With HISS, we obtain for the AgCaGe₂(010) surface in P2₁/m (6.4 Å thick film) an electronic DOS in a window of about ±0.2 eV centered on the Fermi energy of 0.221 states/eV per atom.
Calculations on the Ca₂InPt₂(100) surface in C2/c (4.8 Å thick film) with HSE yield an electronic DOS in a window of about ±0.2 eV centered on the Fermi energy of 0.429 states/eV per atom.
Calculations on the MnNb₈(100) surface in I4/mmm (4.8 Å thick film) with optPBE-vdW yield an electronic DOS in a window of about ±0.2 eV centered on the Fermi energy of 1.219 states/eV per atom.
Calculations on the (11-20) surface of Zr2TaMoC4 in R3m (4.8 Å film) with GGA-PBEsol yield an electronic DOS in a window of about ±0.2 eV centered on the Fermi energy of 0.493 states/eV per atom.
Calculations on the Ga₂HfTi₂(100) surface in P4/mbm (3.6 Å thick film) with SG4 yield an electronic DOS in a window of about ±0.2 eV centered on the Fermi energy of 1.456 states/eV per atom.
With WC, we obtain for the FOV(001) surface in P4₁2₁2 (7.6 Å thick film) an electronic DOS in a window of about ±0.2 eV centered on the Fermi energy of 0.520 states/eV per atom, a spin polarisation of the electronic states near the Fermi level of 100 % and a highest spin magnetic moment among all atomic sites of 1.913 Bohr magnetons.
Calculations on a (001) film of Hf2Ta3 (about 9 Å thick ({433} on the underlying cubic axes), with Zr for the outermost Hf) with r²SCAN yield an electronic DOS in a window of about ±0.2 eV centered on the Fermi energy of 1.070 states/eV per atom.
Calculations on the (100) surface of Ag3Sn in I4/mmm (8.4 Å film) with MS0 (remark: doubtful: the k-mesh, or the interpolation on it, may be too coarse) yield an electronic DOS in a window of about ±0.2 eV centered on the Fermi energy of 0.412 states/eV per atom.
Calculations on the Mo₃Ta(100) surface in C2/m (6.3 Å thick film) with HSE yield an electronic DOS in a window of about ±0.2 eV centered on the Fermi energy of 0.684 states/eV per atom.
Calculations on the PdTi₄(001) surface in I4/mmm (8.5 Å thick film) with GGA-PBEsol yield an electronic DOS in a window of about ±0.2 eV centered on the Fermi energy of 1.232 states/eV per atom.
With rev-vdW-DF2, we obtain for AgY₄Zn in P4/mmm an electronic DOS in a window of about ±0.2 eV centered on the Fermi energy of 1.423 states/eV per atom.
Calculations on the TeZr₃(110) surface in P4/mmm (10.5 Å thick film) with HISS yield an electronic DOS in a window of about ±0.2 eV centered on the Fermi energy of 0.685 states/eV per atom.
With HSE, we obtain for a (001) film of CuHfSi₄Zr (film thickness ~7 Å, plane indexed on the ordered lattice, Zn replacing the outermost Cu atoms) an electronic DOS in a window of about ±0.2 eV centered on the Fermi energy of 0.333 states/eV per atom.
With HSE, we obtain for the (110) surface of Nb4Mo3Cr in P4/mmm (9.0 Å film) (remark: doubtful) an electronic DOS in a window of about ±0.2 eV centered on the Fermi energy of 0.655 states/eV per atom.
Calculations on La4YAu5 in P4/mmm with r²SCAN yield an electronic DOS in a window of about ±0.2 eV centered on the Fermi energy of 0.750 states/eV per atom.
With LDA, we obtain for Ge₂Si₂Y₃ in C2/m an electronic DOS in a window of about ±0.2 eV centered on the Fermi energy of 0.447 states/eV per atom.
Calculations on the monoclinic Bi₂Rh(001) surface (9.3 Å thick film) with r2SCAN+D3(BJ)-ATM yield an electronic DOS in a window of about ±0.2 eV centered on the Fermi energy of 0.603 states/eV per atom.
With HSE, we obtain for Ag₃Cu₄ in Cm an electronic DOS in a window of about ±0.2 eV centered on the Fermi energy of 0.252 states/eV per atom.
With rMS-RPBEl, we obtain for Hf₄RhZr in P4/mmm an electronic DOS in a window of about ±0.2 eV centered on the Fermi energy of 1.021 states/eV per atom.
Calculations on Ir2ZnGa in P4/mmm with LDA yield an electronic DOS in a window of about ±0.2 eV centered on the Fermi energy of 0.220 states/eV per atom and a mean Fermi velocity ⟨vF⟩ of 9.826 10⁵ m/s.
Calculations on RuSc₂Zn₂ in I4/mmm with SG4 (remark: doubtful) yield an electronic DOS in a window of about ±0.2 eV centered on the Fermi energy of 0.312 states/eV per atom.
With r2SCAN+SOC, we obtain for the Au₃InSb₂(110) surface in I4/mmm (5.6 Å thick film) an electronic DOS in a window of about ±0.2 eV centered on the Fermi energy of 0.555 states/eV per atom.
Calculations on a (10-10) film of Co₅Fe₆Ni (~10 Å thick ({211} of the parent cubic lattice), outermost Fe replaced by Ru) with HSE12s (remark: doubtful: the cells may differ in a second way, such as a distortion that only some of them made, so their differences needn't come from the stated change) yield an electronic DOS in a window of about ±0.2 eV centered on the Fermi energy of 0.238 states/eV per atom and a spin polarisation of the electronic states near the Fermi level of 14.50 %.
With HSE, we obtain for a (0001) film of Y4Ru2Ag (about 8 Å thick (on the ordered crystal's own axes), with Gd for the outermost Y) an electronic DOS in a window of about ±0.2 eV centered on the Fermi energy of 0.439 states/eV per atom, a spin polarisation of the electronic states near the Fermi level of 31.68 % and a highest spin magnetic moment among all atomic sites of 7.176 Bohr magnetons.
Calculations on a (101) film of AuBi₂Y (thickness ≈ 8 Å, indexed as {112} in the underlying tetragonal cell, P substituted for the outermost Bi) with HSE yield an electronic DOS in a window of about ±0.2 eV centered on the Fermi energy of 0.369 states/eV per atom.
Calculations on the GeSc₃Te₂(001) surface in Fddd (6.0 Å thick film) with LDA yield an electronic DOS in a window of about ±0.2 eV centered on the Fermi energy of 0.676 states/eV per atom.
Calculations on the Nb₂Te₃(010) surface in P2₁/m (7.2 Å thick film) with GGA-PBEsol yield an electronic DOS in a window of about ±0.2 eV centered on the Fermi energy of 0.519 states/eV per atom.
With r2SCAN+SOC, we obtain for the TaTi(100) surface in P4/nmm (11.4 Å thick film) an electronic DOS in a window of about ±0.2 eV centered on the Fermi energy of 1.490 states/eV per atom.
With r²SCAN, we obtain for LaO₃Ti in C2/m an electronic DOS in a window of about ±0.2 eV centered on the Fermi energy of 0.239 states/eV per atom.
With LDA, we obtain for the BiIn₅(101̄0) surface in R32 (6.6 Å thick film) (remark: doubtful: the cells may differ in a second way, such as a distortion that only some of them made, so their differences needn't come from the stated change) an electronic DOS in a window of about ±0.2 eV centered on the Fermi energy of 0.439 states/eV per atom.
Calculations on a (100) film of Ag₃Au₄Pd (thickness ≈ 10 Å, indexed as {110} in the underlying tetragonal cell, Cu substituted for the outermost Ag) with HSE yield an electronic DOS in a window of about ±0.2 eV centered on the Fermi energy of 0.210 states/eV per atom.
Calculations on the Cl₆RbW(112̄0) surface in R3̄m (14.2 Å thick film) with HSE yield an electronic DOS in a window of about ±0.2 eV centered on the Fermi energy of 0.639 states/eV per atom.